When the (110) surface of cubic Cs2NaAlF6 (space group Fm-3m) (12.1 Å film) is calculated with DFT-HSE06, the calculated band gap is 7.06 eV.
When an As-for-O substitution (AsO) (next to 1 Cu) in Ca2CuO3 (dicalcium cuprate) (space group Immm) (sublattice concentration 1/15) is calculated with DFT-PBEsol, the density of electronic states g(E) within roughly 0.4 eV on either side of the Fermi level is 0.249 states/eV per atom.